Calculated properties

1. Li5SbO4 in C2/m: WC (remark: doubtful: it includes the strain energy of another functional's geometry) formation energy -1.61 eV per atom